{"compound": "clean RuAl(110) surface", "system": "surface Ru atom (bonded to 6 Al and 4 Ru, and to Cl and Al of the adsorbate; 0.1 Å above the adsorbate-free surface's top heavy atom; one of 2 alike) beside intact adsorbed AlCl3, surface coverage 1.00 nm⁻²", "method": "r2SCAN on r2SCAN+rVV10 geometries", "remark": "at best metastable, as a reacted form is lower", "ground-state q_Bader(Ru) [e]": -1.80, "Bader charge on Ru in the core-hole state, including the charge of the hole [e]": -1.55}
{"compound": "Al2O3 on cation-terminated In0.5Ga0.5As(001)", "system": "In atom (bonded to 4 As at 2.61 to 2.63 Å; 9.3 Å into the In0.5Ga0.5As from the interface) in a stack", "method": "PBEsol ΔSCF on HSE06 geometries", "remark": "atoms' shifts narrowly missed their lab check; one small model of the interface; the alloy is an ordered stand-in", "core-level shift (CLS) of In 3d from its mean binding energy at interior sites of the In0.5Ga0.5As [eV]": 0.00, "initial-state shift ΔEB of the In 3d level relative to its mean in the interior of the In0.5Ga0.5As [eV]": 0.00, "ΔBE(In 3d) from final-state screening (vs. In0.5Ga0.5As interior average) [eV]": 0.00}
{"compound": "CaPd2As2 (calcium palladium arsenide)", "space_group": "I4/mmm, no. 139", "system": "r2SCAN-relaxed structure", "method": "r2SCAN+SOC + Boltzmann transport with a constant relaxation time", "remark": "the same calculation in r2SCAN missed its lab check on Hall coefficients for a constant mean free path", "ordinary Hall coefficient R0 at 295 K in a weak field parallel to a (negative for electron-like carriers) [×10⁻¹⁰ m³/C]": -0.268, "low-field ordinary Hall coeff. (295 K, B ∥ c, n-type negative) [×10⁻¹⁰ m³/C]": -0.287, "direction-averaged initial slope dρ_H/dB of the ordinary Hall resistivity at 295 K (negative if electron-like) [×10⁻¹⁰ m³/C]": -0.274}
{"compound": "gaseous CH3NC(CH3)CHC(CH3)NCH2", "method": "ωB97M-V//ωB97X-D3(BJ)", "remark": "not checked against measurements", "first adiabatic ionization energy [eV]": 7.43}